Computed values

| Compound | Symmetry | Method | Result |
|---|---|---|---|
| rhombohedral Sc4Ni2PdZn | #166 | r²SCAN | D(E_F) 0.74 per eV per atom |
| monoclinic Ca2AgSb2 | #12 | r2SCAN+rVV10 | real dielectric function ε_1(633 nm) 5.3; imaginary part of the dielectric constant at a wavelength of 633 nm 13 |